Calculations on the exit-channel complex of the gas-phase protolysis Nb(N(CH3)2)5 + HI ⟶ Nb(N(CH3)2)4I + HN(CH3)2 (singlet) with ωB97X-D3(BJ) yield a S − S(separated reactants) at 298 K and 1 bar of -172.3 J/(mol K) and a net Hirshfeld charge on the first reactant moiety of 0.22 e.
Calculations on the gas-phase abstraction Ir(cod)Cp + H → Ir(cyclo[CH2CH2CHCHCH2CHCHCH])Cp + H2 (cod: 1,5-cyclooctadiene) with transition-state theory with Eckart tunneling on PBE0-D3(BJ)//ωB97X-D3(BJ) (remark: not checked against measurements) yield a log10 k_HPL at 100 °C (k in cm³/molecule/s) of -11.3, a log10 k_HPL at 200 °C (k in cm³/molecule/s) of -11.1, a log10 k_HPL at 300 °C (k in cm³/molecule/s) of -11.0 and a log10 k_HPL at 400 °C (k in cm³/molecule/s) of -10.9.